Simulation summary

| compound | space group | system | functional | result |
|---|---|---|---|---|
| (1 1 0)-oriented Ti₄TaRu₃Al₂ surface | #99 | 6.4 Å thick film | r2SCAN | surface energy 2.12 J/m2 |
| Mn2Ge | - | (10-10) film, about 14 Å thick, with Fe for the outermost Mn | HSEsol | density of states within about 0.2 eV of the Fermi level 0.343 states/eV per atom; spin polarisation near the Fermi level -23.25 %; largest spin moment on one atom 3.750 μB |
| SrTaIr | #129 | - | r2SCAN | lattice constant a 4.522 Å; lattice constant c 7.542 Å; density 9.921 g/cm³; mean distance to the nearest neighbour 2.878 Å; shortest distance between two atoms 2.573 Å |
| NbMoC₂ | #189 | - | SevenNet-l3i5 (machine-learned potential) | volume 11.0 Å³/atom |